Computed values

Calculations on the (10-10) GaIn2Mg3Ca3 surface (space group P-62m, No. 189) (t_film = 20.6 Å) with HSE06 hybrid DFT yield a calculated band gap of 0.00 eV.
Calculations on the (11-20) Be2CaP2 surface (space group P-3m1, No. 164) (t_film = 9.3 Å) with HSE06 hybrid DFT yield a calculated band gap of 1.82 eV.
With HSE06 hybrid DFT, we obtain for the (101) surface of B11 TiAg (space group P4/nmm) (5.4 Å film) a calculated band gap of 0.00 eV.
With DFT-LDA, we obtain for Hf3TiMo8 (space group P-4m2) a calculated band gap of 0.00 eV.
With PBEsol+D3(BJ), we obtain for the (010) AuLaSrSTe2 surface (space group Cmcm, No. 63) (t_film = 14.4 Å) a calculated band gap of 0.80 eV.
Calculations on the (110) surface of Ca2BiAs (space group P4/mmm) (10.0 Å film) with HSE06 hybrid DFT yield a calculated band gap of 0.00 eV.
Calculations on a (100)-oriented slab of AlGaAu2Ca (roughly 8 angstroms thick) with HSEsol+SOC yield a calculated band gap of 0.00 eV.
With HSE06 hybrid DFT, we obtain for the (001) Au2Ni surface (space group C2/m, No. 12) (t_film = 6.7 Å) a calculated band gap of 0.00 eV.
With HSE06+D3(BJ), we obtain for AsP2S6 (space group P-31m) a calculated band gap of 0.00 eV.
Calculations on Cu3VO6 (space group Cmc21, No. 36) with HSEsol yield a calculated band gap of 2.08 eV.
Calculations on the (100) surface of SrMg2Sn2 (space group P4/nmm) (7.1 Å film) with HISS+SOC yield a calculated band gap of 0.39 eV.
With r2SCAN meta-GGA, we obtain for Sc5Ir4Ga (space group P4/mmm) a calculated band gap of 0.00 eV.